When cleavage fracture on a (10-10) plane decorated with S_N substitutional defects in aluminium nitride in P63mc, no. 186 (WZ phase, S coverage of the plane 1.62 nm⁻² = 1 per 4 primitive surface cells, cell charge q = 0, interlayer distance at the cut 1.79 Å, both surfaces Al–N terminated) is calculated with r2SCAN meta-GGA (remark: not checked against measurements), the change in unrelaxed cleavage energy per S atom with respect to the pristine crystal is -3.65 eV, the σ_max of the rigid traction–separation curve is 40.3 GPa and the relative change in cohesive strength (peak traction) vs. the pure crystal is -9.6 %.